Simulation summary

1. rearranged form of amorphous Al2O3 with OH, then modified (OH replaced by F: 5.4 per nm²), recoil ejection of AlF from the surface, kick along the outward normal to the group AlF as a whole with ligands that it shared with its neighbours, which has 3 Al-O and 1 F-Al bonds to the surface and whose Al lies 2.24 Å below the highest atom, 1.11 nm² cell at 0 K: PBEsol on r²SCAN geometries (remark: not checked against measurements; a learned potential made the glass) frozen-atom removal energy (to take neutral AlF far away with every atom frozen) 11.16 eV
2. initially adsorbate-free Cu(110) slab with S added at an areal density of 5.6 nm⁻², recoil ejection of S from the surface, kick along the outward normal to the S atom, which has 5 S-Cu bonds to the surface and is outermost, 0.72 nm² cell at 0 K: r²SCAN+rVV10 on r²SCAN geometries (remark: the same calculation in r2SCAN missed its lab check on differences between elements' cohesive energies) frozen-atom removal energy (to take neutral S far away with every atom frozen) 5.21 eV
3. H-covered Si(110) (one H on each first-layer Si) after incorporating 4.8 HF units per nm² of surface, recoil ejection of SiF3 from the surface, kick along the outward normal to the group SiF3 as a whole, which has 1 Si-Si bond to the surface and whose Si lies 1.43 Å below the highest atom, 1.25 nm² cell at 0 K: PBEsol on r²SCAN geometries (remark: the same calculation in r2SCAN missed its lab check on differences between elements' cohesive energies) frozen-atom removal energy (to take neutral SiF3 far away with every atom frozen) 3.21 eV
4. clean amorphous InGaZnO4 after replacing O with 2 F at 7.7 nm⁻², recoil ejection of In from the surface, kick along the outward normal to the In atom, which has 2 In-O and 4 In-F bonds to the surface and lies 1.78 Å below the highest atom, 1.16 nm² cell at 0 K: r²SCAN+rVV10 on r²SCAN geometries (remark: not checked against measurements; a learned potential made the glass) frozen-atom removal energy (to take neutral In far away with every atom frozen) 14.40 eV
5. a-HfO2 carrying 6.7 OH nm⁻², 3.3 nm⁻² of which were then replaced by Cl, recoil ejection of HfCl2 from the surface, kick along the outward normal to the group HfCl2 as a whole with ligands that it shared with its neighbours, which has 5 Hf-O and 2 Cl-Hf bonds to the surface and whose Hf lies 3.39 Å below the highest atom, 1.19 nm² cell at 0 K: PBEsol on r²SCAN geometries (remark: not checked against measurements; a learned potential made the glass) frozen-atom removal energy (to take neutral HfCl2 far away with every atom frozen) 20.20 eV
6. GaAs(110), with one OH on each top Ga and one H on each top As, recoil ejection of Ga(OH) from the surface, kick along the outward normal to the group Ga(OH) as a whole, which has 3 Ga-As bonds to the surface and whose Ga lies 1.94 Å below the highest atom, 1.35 nm² cell at 0 K: r²SCAN+rVV10 on r²SCAN geometries (remark: not checked against measurements) frozen-atom removal energy (to take neutral Ga(OH) far away with every atom frozen) 4.53 eV
7. initially bare cubic TaN(100), then modified (added O: 5.2 per nm²), recoil ejection of N from the surface, kick along the outward normal to the N atom, which has 3 N-Ta bonds to the surface and lies 0.81 Å below the highest atom, 0.77 nm² cell at 0 K: RPBE on r²SCAN geometries (remark: not checked against measurements) frozen-atom removal energy (to take neutral N far away with every atom frozen) 7.74 eV
8. initially bare Ge(100), with buckled dimers (p(2×2)), then modified (added HF: 6.3 per nm²), recoil ejection of HF from the surface, kick along the outward normal to the group HF as a whole, which has no covalent bonds to the surface and whose F is outermost, 1.28 nm² cell at 0 K: DFT-r2SCAN (remark: this method missed its lab check on differences between elements' cohesive energies) frozen-atom removal energy (to take neutral HF far away with every atom frozen) 1.17 eV